DFT results

post-reaction complex of the ligand exchange NiCl2 + In(CH3)3 → Ni(CH3)Cl + In(CH3)2Cl in the gas phase, triplet by ωB97X-D3(BJ) → r(Ni–Cl) of the scissile bond 2.27 Å, Ni-Cl MBO (bond broken on reaction) 0.60, r(In–C) of the scissile bond 4.60 Å, In-C MBO (bond broken on reaction) 0.00, Ni-C internuclear distance for the bond formed in going from reactants to products 1.94 Å, Ni–C Mayer BO (bond made in the reaction) 1.04
the gas-phase ligand exchange NiCl2 + Al(C2H5)3 → Ni(C2H5)Cl + Al(C2H5)2Cl by ωB97X-D3(BJ) → internuclear separation of the reacting Ni–Cl bond in the first reactant 2.07 Å, Mayer's bond order for the reacting nickel-chlorine bond in the first-listed reactant 1.15, atomic charge of Ni in the first reactant from Hirshfeld population analysis 0.41 e, internuclear distance of the reacting Al–C bond in the second reactant 1.96 Å, Mayer bond order of the reacting Al-C bond in the second reactant 1.03, Hirshfeld charge at the Al center of the second reactant 0.57 e